First-principles data

Within DFT (r2SCAN), the dilute limit of Si doping in AlB2-type tantalum diboride [#191] (remark: it replaces B; with a chemical potential of -0.46 eV for the replaced atom) is found to have a solution energy relative to the elemental solute of 3.22 eV.
The dilute Sc_Ti defect in rock-salt titanium(IV) carbide [#225] was studied in DFT (r2SCAN) (remark: with a chemical potential of -1.96 eV for the replaced atom), where its solution energy relative to the elemental solute equals -0.63 eV.
The dilute limit of Pd doping in CaNi4Sn2 [#140] was studied in DFT (r2SCAN) (remark: it replaces Ni; with a chemical potential of -0.07 eV for the replaced atom), where its solution energy relative to the elemental solute equals -0.51 eV.
The dilute limit of Ni doping in Co4Pt5 [#139] was studied in DFT (r2SCAN) (remark: it replaces Co; with a chemical potential of -0.1 eV for the replaced atom), where its solution energy relative to the elemental solute equals -0.21 eV.